Computed values

Formula	Space group	Case	Theory	Remark	Result
w-aluminum nitride	-	Ti substitutional on Al (Ti_Al), charge -1, spin 1, about C3v symmetry, nucleus: N with 3 Al at 1.83 to 1.85 Å and 1 Ti at 2.07 Å, 2.07 Å from the atom with the most spin, mean of 3 alike	HSE	-	nitrogen-14 hyperfine interaction tensor eigenvalue closest to zero -0.94 MHz; ¹⁴N HFC principal value Aii (second largest in magnitude) -2.43 MHz; principal ¹⁴N hyperfine coupling constant of largest magnitude -2.47 MHz; core contribution to A_iso(¹⁴N) -0.16 MHz
cubic magnesium oxide (MgO)	Fm-3m	Os substitutional on Mg (Os_Mg), charge +2, spin 1, about D4h symmetry, nucleus: O with 6 Mg at 2.09 to 2.13 Å, 3.62 Å from the atom with the most spin, mean of 8 alike	PBEsol on HSE06 geometries	-	¹⁷O Fermi contact term -0.41 MHz; ¹⁷O dipolar hyperfine coupling T (A∥ = a_iso + 2T) -0.23 MHz; ¹⁷O nuclear quadrupole coupling e²Qq/h 0.09 MHz; site spin magnetisation (Voronoi-cell integration) 0.002 electrons
orthorhombic dinickel silicide (Ni2Si)	Pnma	Zr diffusing by the vacancy mechanism, substitutional on the Ni site, paired with a Ni vacancy, b < a < c setting	PBEsol on r2SCAN geometries	not checked against measurements	vacancy–solute binding energy, positive for attraction 0.46 eV
clean (111) surface of platinum	-	N atom (in C6H18N3Si; bonded to 2 C and Si) of reacted SiH(NMe2)3 (split into C6H18N3Si (on Pt) and H (on Pt)), adsorbed at an areal density of 0.94/nm²	RPBE ΔSCF on r2SCAN+rVV10 geometries	its lab check passed, but had no case like this; other products may be lower; the hole is probably overscreened in this small cell	N 1s binding energy (referenced to the Fermi level, calibrated to one measured line) 398.44 eV
sapphire (alumina)	-	C–C defect pair (C_O–C_Al), charge state 0, total spin 1/2, approximate point group C1	HSE	-	sum of Al atomic spin populations 0.09 electrons; sum of C atomic spin populations 0.70 electrons; sum of O atomic spin populations 0.21 electrons
clean (111) surface of Rh	-	reaction Cl* + AlMe2* → AlMe2Cl (ligand's removal by a reducing agent's fragment; following AlMe2Cl → AlMe2* + Cl*; the grafted Al is bonded to three Rh of the surface), cell cross-section 0.99 nm² parallel to the surface	transition-state theory on RPBE//r2SCAN+rVV10	not checked against measurements; its electronic state is in doubt; r2SCAN+rVV10's magnetism here may be an artefact; the products lie above the transition state	log k (base 10, s⁻¹), 100 °C 9.7; log k (base 10, s⁻¹), 200 °C 10.2; log k (base 10, s⁻¹), 300 °C 10.6; log k (base 10, s⁻¹), 400 °C 10.9
amorphous GaF3	-	ligand transfer F* + SiCl2(CH3)2 → Cl* + SiFCl(CH3)2, which hands Cl to a top Ga atom (originally bonded to 5 F), 1.39 nm² cell	HSE06-D3(BJ)//r2SCAN+rVV10	not checked against measurements; one site of one small amorphous model	energy of the deepest well located, relative to the separated reactants -1.41 eV; energy of the separated products relative to the most strongly bound state found 0.59 eV
the aqueous cleavage of the In-O bond of In(OH)2(H2O)-OSi(OH)3 (a cluster model of a silicate of In) by H3PO4	-	3 further explicit waters, etchant at 1 mol/L, a path on which the metal first binds the new group	B3LYP-D4/C-PCM	this method missed its lab check; the metal has fewer neighbors than in many solids, so may react far more easily than its film; the metal may hold too few waters; ωB97M-V's barriers on metals are below measured ones; forms with a further bridge, which can be much lower, were left out	Gibbs free energy increase at 25 °C between the two points that define the ωB97M-V barrier 50.0 kJ mol⁻¹
GaP (F-43m) with In on 3.12% of the Ga sites (7.7×10²⁰ cm⁻³)	-	periodic array of neutral dopants, at the undoped r2SCAN lattice, no spin-orbit coupling	HSE06 on r2SCAN geometries	not checked against measurements	ratio of free-carrier concentration in the host bands to dopant concentration 0.00; calculated intrinsic band gap of the host material 2.262 eV; calculated gap between occupied and unoccupied bands of the doped supercell at the sampled k-points 2.248 eV
a-InGaZnO (In:Ga:Zn = 1:3:6) with one O atom replaced by F	-	charge +1, F as fluoride, bonded to Zn (1.98 Å), Zn (2.00 Å), In (2.56 Å)	r²SCAN	a learned potential made the glass; a lower form of another sort isn't counted	harmonic wavenumber of the highest localised defect vibration (host immobilised) 422 cm^-1; Bader charge of that F -0.80 e
Al(CH3)I* → AlI* + CH3* on D0₂₃ ZrAl3(110) (Al-terminated)	-	-	rev-vdW-DF2	this method missed its lab check	activation energy (Ea) relative to the adsorbed reactant state 0.40 eV
gas-phase dissociative electron attachment e⁻ + Ti(NCO)(NMe2)3 → Ti(NCO)(NMe2)2⁻ + NMe2	-	-	r2SCAN-D4//ωB97X-D3(BJ)	not checked against measurements	reaction threshold energy from thermochemistry at 0 K 2.83 eV
TiSi2O6 (amorphous)	-	one H2O molecule, most favorable site in one cell, center to nearest glass atom 2.32 Å before insertion, shortest contact after insertion 1.58 Å for H–O	rev-vdW-DF2 on r2SCAN+rVV10 geometries	not checked against measurements; a learned potential made the glass	solution energy (relative to the free gas, negative if bound) -0.92 eV
α-cristobalite SiO2(101) with 4.9 single silanols per nm²	-	band of the C-O stretch of O bonded to C and Hf (mixed with the Si-O stretch of O bonded to Hf and Si; the lower in wavenumber of 2 such; one mode per cell) at the reacting site after the step O-HfCl3* + iPrOH → O-HfCl2(OiPr)* + HCl (earlier: HfCl4 binds at O-H and loses Cl as HCl), 1.6 nm² cell	GGA-PBEsol	another conformer than in r2SCAN+rVV10; the product may have lower forms	average length of the bonds undergoing the stretching vibration 1.415 Å
rhombohedral gallium oxide (Ga2O3)	R-3c	corundum structure, uniaxial tension along [0001], all other stress components relaxed	RPBE	past the first instability in r2SCAN	tensile stress (true) at 12.5% extension 30.0 GPa; tensile stress (true) at 15% extension 34.0 GPa; tensile stress (true) at 16.8% extension 35.1 GPa; tensile stress (true) at 17.5% extension 35.0 GPa; tensile stress (true) at 18.1% extension 34.8 GPa; tensile stress (true) at 18.8% extension 33.6 GPa
orthorhombic rhodium silicide (RhSi)	Pnma	Cu substitutional on Rh (Cu_Rh)	optB86b-vdW on r2SCAN geometries	not checked against measurements	solution energy of Cu relative to bulk Cu and bulk Rh 1.54 eV
amorphous In-Ga-Zn oxide (In:Ga:Zn = 2:1:1)	-	Zn atom (bonded to 4 O and 1 H; to 4 O without the defect; 2.07 Å from the defect) at an O vacancy holding one H (charge -1; as H on metal; the missing O was bonded to 1 Ga and 2 Zn; nearest metals Zn at 1.6 Å, Ga at 1.6 Å, Zn at 2.6 Å, Zn at 2.7 Å and Zn at 3.4 Å)	r²SCAN	such values missed their lab check; a learned potential made the glass; it may ionize in a larger cell; metals trap two of the electrons, and in HSE06 such forms are almost never as stable as charge +1; the sign means little, as η is near 1	⁶⁷Zn NMR quadrupolar coupling parameter C_Q 16.7 MHz; quadrupolar asymmetry 0.97
H interstitial in amorphous In-Sn-Zn-O (In:Sn:Zn = 1:1:1)	-	N = 150 atoms, sample 2	r²SCAN	a learned potential made the glass; not checked against measurements	mean ΔE over all O sites (reference: most stable form found), charge +1 0.99 eV; standard deviation of the O-site energies, all sites, +1 charge state 0.39 eV
zinc blende AlN with Sr on 4.17% of the cation sites and Si on 4.17% of the cation sites	-	stress-free, one quasi-random Al44Sr2Si2N48 cell	r2SCAN+rVV10	the same calculation in HSE06 missed its lab check	calculated band-gap energy (counting any defect levels) 2.31 eV
ordered Hf0.5Zr0.5O2	Pc	H–vacancy defect pair (H_i–V_O), on the O sublattice with 2 Hf and 1 Zr neighbours, average bond length 2.11 Å, total magnetization 0 μB for q = +3 and 1 μB for q = +2	r²SCAN	one charge is never the lowest (negative U); the pair isn't bound at some charges; the host also self-traps holes; such values missed their lab check	spectral width of the emission at T = 0 K (h⁺ capture, initial q = +2) 0.49 eV
bare Mo(110)	-	C atom (bonded to H, 2 C and Ru, and to Mo of the surface) of intact adsorbed RuCp2, coverage 0.89 per nm²	PBEsol ΔSCF on r2SCAN+rVV10 geometries	not checked against measurements; partly dissociated, with a bond stretched by over 18%	C 1s CLS (reference: C bonded to H, 2 C and Ru in RuCp2 gas, adsorbate-free surface WF added) -0.93 eV
TiN(111) slab capped by a complete layer of NH in place of the next N plane	-	O atom (bonded to H and C; accepting an H bond from N, donating an H bond to O) of intact adsorbed hexafluoroacetylacetone (enol), adsorbed at an areal density of 1.08/nm²	r2SCAN on r2SCAN+rVV10 geometries	an idealized termination; a bond of the surface opens	initial-state Bader charge of O (no core hole) -1.22 e; Q_Bader of O (final state, incl. core-hole charge) -0.76 e; number of electrons gained by the adsorbate on core-hole formation from Bader analysis, which overestimates the charge transfer 0.48
gas-phase dissociative electron attachment e⁻ + VCl3(NEt2) → VCl3 + NEt2⁻	-	-	B2GP-PLYP-D3(BJ)//ωB97X-D3(BJ)	not checked against measurements; spin-contaminated	reaction threshold energy from thermochemistry at 0 K 1.63 eV
bare (10-10) surface of GaN	-	band of the umbrella of CH3 bonded to Si (3 modes per cell) at the reacting site after the step SiMe3(NMe2) → SiMe3* + NMe2*, cell covering 1.0 square nanometres	r2SCAN+rVV10	not checked against measurements; the product may have lower forms	IR intensity per cell with the field normal to the surface 23 km/mol
amorphous In-Zn-O with In:Zn = 1:2	-	O atom (neighbours Zn at 1.97 Å (which has 4 O), Zn at 1.97 Å (5 O), In at 2.16 Å (5 O), In at 2.21 Å (5 O); 3.61 Å from the defect) at an O vacancy (charge +2; the missing O was bonded to 2 In and 2 Zn; nearest metals Zn at 2.1 Å, Zn at 2.3 Å, In at 2.4 Å, In at 2.4 Å and Zn at 2.8 Å)	LAK on r2SCAN geometries	such values missed their lab check; a learned potential made the glass; includes a lasting rearrangement of the glass	¹⁷O quadrupolar coupling constant C_Q 1.77 MHz; quadrupolar asymmetry 0.61
Ti2AlN	P63/mmc	Cr migration by the interstitial mechanism	optB86b-vdW on r2SCAN geometries	not checked against measurements	in-plane migration barrier, (001) plane 0.31 eV; upper bound on the migration barrier for three-dimensional diffusion 4.85 eV; highest saddle-point energy along the Cr diffusion path relative to bulk Cr 3.52 eV
(0001) face of bare cobalt	-	ordered monolayer of the phosphonic acid C18H39O3P (R-PO(OH)2 → RPO3* + H2, R = octadecyl), grafting density 3.81 molecules/nm², 1 per simulation cell	BEEF-vdW on rev-vdW-DF2 geometries	this kind of calculation missed its lab check; such changes were mostly too negative	coating-induced work function change -0.58 eV
amorphous Ga-Zn-O with Ga:Zn = 5:1	-	O atom (bonded to 2 Ga and 1 Zn; 3.33 Å from the defect) at an O vacancy holding one H (charge -1; as H on metal; the missing O was bonded to 3 Ga; nearest metals Ga at 1.9 Å, Ga at 2.0 Å, Ga at 2.5 Å, Ga at 2.9 Å and Zn at 3.0 Å)	r²SCAN	such values missed their lab check; a learned potential made the glass; metals trap two of the electrons; includes a lasting rearrangement of the glass	¹⁷O quadrupolar coupling constant C_Q 5.64 MHz; quadrupolar asymmetry 0.24
GaP	F-43m	recoiling P atom, bonded to 4 Ga, 144-atom cell at 0 K, kicked along [0.75 0.4 1], 54° from pointing at a bonded neighbour, on a line that passes 1.3 Å from the P atom 3.6 Å ahead, one trajectory after a recoil of 14.3 eV	r2SCAN molecular dynamics	-	instantaneous KE of the primary recoil (t = 40.03 fs) 3.25 eV; instantaneous KE of the primary recoil (t = 59.93 fs) 1.87 eV; instantaneous KE of the primary recoil (t = 89.48 fs) 0.59 eV; instantaneous KE of the primary recoil (t = 130.52 fs) 1.12 eV; instantaneous KE of the primary recoil (t = 196.71 fs) 0.28 eV; instantaneous KE of the primary recoil (t = 290.14 fs) 0.30 eV
amorphous In-Ga-Zn-O (In:Ga:Zn = 1:2:1)	-	Ga atom (bonded to 4 O; 3.87 Å from the defect) at an O vacancy holding one H (charge +1; as H on metal; the missing O was bonded to 1 In, 1 Ga and 1 Zn; nearest metals Ga at 1.8 Å, Zn at 2.3 Å, In at 2.6 Å, Ga at 3.2 Å and Zn at 3.3 Å)	r²SCAN	not checked against measurements; a learned potential made the glass; without the cell's charged background, about 0.2 eV higher per unit of positive charge; with the core hole its sign may differ	Ga 1s XPS binding energy shift (initial-state approximation) referenced to the mean of all Ga sites in the defect-free film -0.14 eV; ΔEB(Ga 1s, initial state) with respect to the same site in the defect-free cell 0.03 eV
amorphous Ga-Zn oxide (Ga:Zn = 2:1)	-	O atom (bonded to 2 Ga and 2 Zn; 3.57 Å from the defect) at an O vacancy (charge 0; the missing O was bonded to 2 Ga and 2 Zn; nearest metals Zn at 2.1 Å, Ga at 2.2 Å, Ga at 2.2 Å, Zn at 2.3 Å and Ga at 3.5 Å)	LAK on r2SCAN geometries	such values missed their lab check; a learned potential made the glass	¹⁷O quadrupolar coupling constant C_Q -2.92 MHz
one Ca atom on free-standing monolayer 1H-WS2 with O in place of one S of the upper face	-	-	HSE06+rVV10 on r2SCAN+rVV10 geometries	the same calculation in r2SCAN+rVV10 missed its lab check	E_sheet + E_free atom − E_sheet+atom at the most stable site 1.69 eV; saddle-point energy for permeation relative to the free atom 5.34 eV; most favourable site energy, adatom on the perfect sheet taken as zero -0.73 eV; ΔETS for passing through the sheet (ref. adatom on pristine sheet) 6.30 eV